Calculated properties

[HSE06] hexagonal InGaO3 (P63/mmc): ΔEf = -1.79 eV atom⁻¹
[r2SCANh] Ca2SnO4 (Pbca, orthorhombic), nonmagnetic calculation: theoretical direct band gap = 4.72 eV, mass density = 4.64 g/cc; vs expt.: Ca2SnO4 (Pbam): band gap 5.05 eV
[r²SCAN] Mn2Co4GaGe (R-3m, rhombohedral): theoretical band gap Eg = 0.00 eV
[r²SCAN] Ba4S3Cl(130) surface (Cmmm, orthorhombic): surface energy per unit area = 0.58 J m-2